With r2SCAN meta-GGA, we obtain for tetragonal GaIn$_{3}$Ba (I4mm, No. 107) a g(E$_{F}$) of 0.19 per eV per atom. With r2SCAN meta-GGA, we obtain for orthorhombic CoMnTa (Imma, No. 74) a g(E$_{F}$) of 0.68 per eV per atom. Calculations on orthorhombic Al$_{4}$Ir$_{2}$Ca (Pnma, No. 62) with r2SCAN meta-GGA yield a g(E$_{F}$) of 0.47 per eV per atom. Calculations on Sc3TaAl8 (R3m) with r2SCAN meta-GGA yield a g(E$_{F}$) of 0.37 per eV per atom. With r2SCAN meta-GGA, we obtain for orthorhombic Cu$_{10}$HfCa (Pmmm, No. 47) a g(E$_{F}$) of 0.53 per eV per atom. With r2SCAN meta-GGA, we obtain for Pd4SnSb (C2/m) a g(E$_{F}$) of 0.43 per eV per atom. With r2SCAN meta-GGA, we obtain for SrRhPdAl5 (Imm2, no. 44) a g(E$_{F}$) of 0.40 per eV per atom. Calculations on TlCuOsO5 (C2/c) with r2SCAN+U yield a g(E$_{F}$) of 0.11 per eV per atom. Calculations on tetragonal ZnNi$_{6}$Nb (P4/mmm, No. 123) with r2SCAN meta-GGA yield a g(E$_{F}$) of 0.51 per eV per atom. Calculations on monoclinic Zn$_{3}$Rh$_{2}$Sr$_{2}$ (C2/m, No. 12) with r2SCAN meta-GGA yield a g(E$_{F}$) of 0.44 per eV per atom. Calculations on tetragonal Al$_{6}$Zn$_{2}$Ca (P4/mmm, No. 123) with r2SCAN meta-GGA yield a g(E$_{F}$) of 0.40 per eV per atom. With r2SCAN meta-GGA, we obtain for tetragonal GaMg$_{7}$ (I4/mmm, No. 139) a g(E$_{F}$) of 0.36 per eV per atom. Calculations on monoclinic Ga$_{3}$V$_{2}$Ta$_{4}$C$_{3}$ (C2/c, No. 15) with r2SCAN meta-GGA yield a g(E$_{F}$) of 0.48 per eV per atom. With r2SCAN meta-GGA, we obtain for tetragonal AgNiSc$_{2}$ (P4/mmm, No. 123) a g(E$_{F}$) of 0.74 per eV per atom. With r2SCAN meta-GGA, we obtain for HfRhAu (P4/nmm) a g(E$_{F}$) of 0.51 per eV per atom. Calculations on orthorhombic Zn$_{3}$Au$_{5}$ (Cmmm, No. 65) with r2SCAN meta-GGA yield a g(E$_{F}$) of 0.25 per eV per atom.